Calculated properties

## bare (111) face of platinum, reaction HfCl4 → HfCl3* + Cl* at a full inhibitor layer of (dimethylamino)trimethylsilane (bound by SiMe3(NMe2) → SiC5H14N* + ½ H2; 1.8 per nm²), 1.67 nm² cell
r²SCAN+rVV10 results
remark: the inhibitors move aside, over an unknown barrier
length of the reacting Hf–Cl bond in the transition-state structure: 3.39 Å
length of the reacting Cl–Pt bond in the transition-state structure: 2.33 Å

## amorphous In-Zn oxide (In:Zn = 1:1), O atom (neighbours Zn at 1.97 Å (which has 4 O), In at 2.12 Å (6 O), In at 2.16 Å (6 O), Zn at 2.22 Å (5 O)), defect-free, quenched sample 2, 1 eV broadening, energy scale calibrated to ZnO's measured peak
r²SCAN with a full core hole results
remark: such values missed their lab check; a learned potential made the glass
photon energy at which the O K-edge absorption cross section first reaches 0.25 Mb: 531.77 eV
centroid energy of the O K-edge absorption spectrum between 528 and 548 eV: 538.23 eV
energy of the 1st of 2 peaks in the oxygen K-edge X-ray absorption spectrum: 533.8 eV
O K-edge photoabsorption peak location (no. 2 of 2): 538.7 eV

## WC in P6̄m2, hexagonal, unsupported Ø 0.43 nm nanowire with [21̄1̄0] axial orientation, made, 4 atoms per repeat, as W2C2
r2SCAN results
remark: not checked against measurements; partly reconstructed from the ideal cut
per-atom excess energy E_exc vs. bulk (0 K): 2.513 eV per atom
(E − E_bulk)/A at 0 K (A the nominal surface area): 4.11 J/m²

## Cu₂O(100) model of the Cu native oxide, with 5.6 bridging OH sites per nm², bis(acetylacetonato)dicarbonylruthenium adsorbed, 1.43 nm² cell
r²SCAN+rVV10 results
closest approach of the molecule's O to any surface H atom: 1.93 Å
net Bader charge of the adsorbed molecule: -0.03 e

## In in place of one Cu atom 3.7 Å below the Cu(110) surface
rev-vdW-DF2 results
remark: this method missed its lab check on pure metals
E_subst for In replacing Cu, with μ(In) = E(InH₃, gas) − (3/2)E(H₂, gas) and μ(Cu) = E(solid Cu) per atom: -1.71 eV

## amorphous In-Ga-Zn oxide (In:Ga:Zn = 2:3:1), O atom (bonded to 2 In and 2 Ga; 3.03 Å from the defect) at interstitial H (charge +1; as a hydroxyl; nearest metals In at 2.7 Å, In at 2.8 Å, In at 2.9 Å, In at 2.9 Å and In at 3.0 Å)
r2SCAN results
remark: not checked against measurements; a learned potential made the glass; without the cell's charged background, about 0.2 eV higher per unit of positive charge; with the core hole its sign may differ
O 1s binding energy shift in the initial-state approximation, relative to the O mean in the pristine film: 0.10 eV
change in the atom's initial-state O 1s binding energy on introducing the defect: 0.11 eV

## V–Hf pair (neutral atoms, isolated), lowest electronic state found, classical scattering by the repulsive part of the potential, by centre-of-mass energy
scalar-relativistic MP2 results
remark: not checked against measurements; less sure, as one determinant describes the pair poorly; far from CCSD(T), as second order isn't enough
diffusion cross section at 100 eV: 3.81 Å²
diffusion cross section at 300 eV: 2.52 Å²
diffusion cross section at 1000 eV: 1.46 Å²
diffusion cross section at 3000 eV: 0.791 Å²

## a-In–Ga–Zn–O with cation ratio In:Ga:Zn = 4:2:3, In atom (bonded to 6 O at 2.06 to 2.57 Å), defect-free, quenched sample 5
LAK on r²SCAN geometries results
remark: such values missed their lab check, which had only other elements; a learned potential made the glass
¹¹⁵In C_Q: -189 MHz